Simulation summary

Compound & Symmetry & Theory & Bulk modulus B [GPa] \\
\hline
Pt$_{2}$AgNiSi$_{4}$ & Pm, monoclinic & MACE-MPA-0 (machine-learned potential) & 137 \\
Pb$_{2}$CdSSe$_{2}$ & Immm, orthorhombic & MACE-MPA-0 (machine-learned potential) & 47 \\
ordered Cd$_{0.25}$Hg$_{0.75}$S$_{0.5}$Te$_{0.5}$ & Cmm2, orthorhombic & Stillinger-Weber (force field) & 50 \\
Sc$_{6}$VTe$_{2}$ & P-62m, hexagonal & MACE-MPA-0 (machine-learned potential) & 61 \\
ordered Sn$_{0.5}$Ge$_{0.5}$OTe & Cmmm, orthorhombic & SevenNet-0 (machine-learned potential) & 65 \\
CeHf & R-3m, rhombohedral & PET-OMat-S (machine-learned potential) & 61 \\
BaMg$_{2}$Bi$_{2}$ & P-3m1, trigonal & PBEsol & 35 \\
WNi$_{2}$Al & Fm-3m, cubic & EAM (force field) & 151 \\